Computed values

Task: estimate the DFT (r2SCAN) result for InCuCo2Hf3Sb2 (space group Imm2, orthorhombic).
Answer: formation energy -0.51 eV/atom

Task: estimate the DFT (r2SCAN) result for Co5Al (space group P4/mmm).
Answer: theoretical band gap 0.00 eV

Task: estimate the DFT (r2SCAN) result for YAlS3 (space group Pnma).
Answer: density 3.67 g/cm³, energy above competing phases 47 meV/atom and cohesive energy 5.10 eV/atom

Task: estimate the DFT (r2SCAN) result for SrTiN2 (space group P4/nmm).
Answer: density 4.68 g/cm³ and cohesive energy 5.62 eV/atom

Q: What does r2SCAN+rVV10 give for Cd2HgRb2Te4 (space group Ibam, orthorhombic)?
A: The bulk modulus is 20 GPa.

Q: What does a learned potential (on structures that it relaxed and DFT didn't) give for mariinskite (beryllium chromite) (ion: Cu, by: interstitial, directions: 1)?
A: The migration barrier for interstitial Cu along the easiest path, by a learned potential is 1.67 eV.

Task: estimate the DFT (r2SCAN) result for SnFeHf (space group F-43m, cubic).
Answer: density 9.75 g/cm³, energy above competing phases 129 meV/atom, cohesive energy 4.90 eV/atom and states at Fermi level 0.38 per eV per atom

Task: estimate the DFT (r2SCAN) result for Ti3HfN4 (space group P6_3/mmc, hexagonal).
Answer: density 7.84 g/cm³, energy above competing phases 34 meV/atom, cohesive energy 6.85 eV/atom and states at Fermi level 0.36 per eV per atom